Calculated properties

With DFT-HSE06, we obtain for Fe at an interstitial site in diamond cubic Si [Fd-3m] (charge +1, spin 3/2, about C3v symmetry, nucleus: Si with 4 Si at 2.36 to 2.42 Å and 1 Fe at 2.70 Å, 2.7 Å from the atom with the most spin, mean of 3 alike) (remark: the isotropic part lacks core polarization) an A_iso(²⁹Si) of -6.00 MHz and an anisotropic ²⁹Si hyperfine constant b (A∥ = a + 2b) of -1.06 MHz.